Computed values

Task: estimate the PBE result for orthorhombic In3P2As (No. 20).
Answer: lattice parameter a 6.036 Å, unit cell dimension b 18.09 Å, length of lattice vector c 6.034 Å, ρ 4.853 g/cm3, mean nearest-neighbor separation 2.598 Å and average nearest-neighbor distance around As (CN = 4) 2.661 Å

Task: estimate the rev-vdW-DF2 result for nickel at the manganese position (NiMn) in monoclinic H2MnO2 (No. 12) (1 in every 6 substituted).
Answer: lattice parameter a 5.689 Å, unit cell dimension b 3.279 Å, length of lattice vector c 4.603 Å, average distance from the dopant site to its 6 nearest neighbors 2.104 Å and change in cell volume per atom -2.193 %

Q: What does PBE give for antimony at the magnesium position (SbMg) in cubic MgTe (No. 216) (dopant: Sb, 12.5%)?
A: The lattice parameter a is 6.591 Å, the average distance from the dopant site to its 4 nearest neighbors is 3.064 Å and the change in cell volume per atom is 3.898 %.

Task: estimate the LDA result for tetragonal Cu2GaBSe4 (No. 82).
Answer: lattice parameter a 5.337 Å, length of lattice vector c 10.38 Å, ρ 5.880 g/cm3, mean nearest-neighbor separation 2.181 Å and separation of the closest pair of atoms 2.065 Å

Q: What does PBE+D3(BJ) give for trigonal HfSnS3Se (No. 156)?
A: The lattice parameter a is 3.663 Å and the length of lattice vector c is 11.71 Å.

Q: What does PBEsol give for antifluorite Rh2P?
A: The lattice parameter a is 5.483 Å.
As measured, Rh2P (Fm-3m) has a = 5.51 Å (fluorite type).

Q: What does PBEsol give for Al4P3Sb (R3m)?
A: The lattice parameter a is 3.997 Å, the length of lattice vector c is 39.03 Å, the ρ is 2.975 g/cm3, the mean nearest-neighbor separation is 2.398 Å and the average nearest-neighbor distance around Sb (CN = 4) is 2.582 Å.

Q: What does LDA give for oxygen at the nitrogen position (ON) (site 8 of 8) in trigonal WMo3N4 (No. 156) (dopant: O, 4.17%)?
A: The lattice parameter a is 2.819 Å, the length of lattice vector c is 22.59 Å, the average distance from the dopant site to its 6 nearest neighbors is 2.216 Å and the change in cell volume per atom is 0.208 %.

Task: estimate the PBEsol result for 4H-ZnS (P63mc).
Answer: lattice parameter a 3.784 Å and length of lattice vector c 12.39 Å
When it is measured, a = 3.82, c = 12.48 Å (4H).

Task: estimate the r2SCAN result for rhombohedral Ag4Al (No. 166).
Answer: lattice parameter a 2.910 Å and length of lattice vector c 34.60 Å

Task: estimate the PBE result for rock-salt BaO (Fm-3m).
Answer: lattice parameter a 5.615 Å, ρ 5.754 g/cm3, mean nearest-neighbor separation 2.807 Å and separation of the closest pair of atoms 2.807 Å
In experiments on BaO (Fm-3m), a = 5.523 Å (face-centred cubic) and the density is 5.992 g/cm³ (rock salt, 298 K, X-ray density).

Task: estimate the PBE+D3(BJ) result for Br substituting for Se in PtSeTe (P3m1) (1 in 9).
Answer: lattice parameter a 3.929 Å, length of lattice vector c 4.953 Å, average distance from the dopant site to its 3 nearest neighbors 2.724 Å and change in cell volume per atom 1.378 %